Hg₅Se₄Te in R3m, rhombohedral; PET-MAD-S 1.6 (machine-learned potential); mean atomic volume 30.9 Å^3/atom
BeMgGe2As4 in I-42m; r²SCAN; mean atomic volume 22.1 Å^3/atom